DFT results

PBEsol predicts that Ba2IrNiZn6 (space group R-3m, no. 166) has a lowest optical phonon at the zone centre (negative if imaginary) of 41.74 cm⁻¹.
PBEsol gives Cu2CdIn2Se5 (space group Cm, no. 8) a lowest optical phonon at the zone centre (negative if imaginary) of 35.80 cm⁻¹.
MACE-MPA-0 (machine-learned potential) predicts that Al5AsSb4 (space group Imm2, no. 44) has a lowest optical phonon at the zone centre (negative if imaginary) of 53.41 cm⁻¹.
MACE-MPA-0 (machine-learned potential) predicts that Ga4AlAs5 (space group Cm) has a lowest optical phonon at the zone centre (negative if imaginary) of 71.09 cm⁻¹.
PBEsol gives Rb2MgClBr3 (space group Immm) a lowest optical phonon at the zone centre (negative if imaginary) of 39.20 cm⁻¹.
EAM (force field) gives Ti2Cu3Al (space group P63/mmc, no. 194) a lowest optical phonon at the zone centre (negative if imaginary) of 45.54 cm⁻¹.
MACE-MPA-0 (machine-learned potential) predicts that CoNi2Al2 (space group I4/mmm, no. 139) has a lowest optical phonon at the zone centre (negative if imaginary) of 148.8 cm⁻¹.
SevenNet-l3i5 (machine-learned potential) predicts that Cu2ZnAl2 (space group Pmmn, no. 59) has a lowest optical phonon at the zone centre (negative if imaginary) of 71.43 cm⁻¹.